Calculated properties

With r2SCAN, of the electrons alone, at long wavelengths, we obtain for Ga$_2$Si$_3$O$_9$ (#193) an optical anisotropy Δn of 0.029 and an index of refraction of 1.795.
With HSE, we obtain for CsNbN2 (Fd-3m) a calculated VBM–CBM gap of 2.6 eV.